Compound  Case  Theory  Elevation of Hf relative to its starting height at an elapsed time of 143.48 fs [Å]  Elevation of Hf relative to its starting height at an elapsed time of 187.42 fs [Å]  Elevation of Hf relative to its starting height at an elapsed time of 246.3 fs [Å]
adsorbate-free monoclinic HfO₂(-111)  recoil ejection of Hf from the surface, Hf atom 0.91 Å below the topmost atom, with 6 Hf-O bonds to the surface, 17.38 eV recoil along the outward surface normal, 1.31 nm² cell, 0 K, single trajectory  r²SCAN molecular dynamics  3.53  4.00  4.51